DFT-LDA predicts that Sr6TeS4Se (No. 12) (remark: doubtful: it includes the strain energy of another functional's geometry) has an enthalpy of formation of -2.29 eV per atom. r2SCAN meta-GGA predicts that the Re_Ti defect in ordered Zr0.5Ti0.5Se2 (No. 10) (substituted fraction x = 1/4) has a density of states within about 0.4 eV of the Fermi energy of 0.174 states/eV per atom, an electron spin polarization in an energy window around E_F of -5.58 %, a net spin magnetization integrated over the cell of 2.96 Bohr magnetons and a largest atomic spin magnetic moment of 1.856 Bohr magnetons. r2SCAN+D3(BJ)-ATM gives the (100) Ga2AgRh2 surface (No. 127) (7.1 Å slab) a theoretical band gap of 0.00 eV. DFT-LDA gives ordered Ga0.8Al0.2Sb (No. 8) a theoretical electronic gap between occupied and empty levels of 0.076 eV.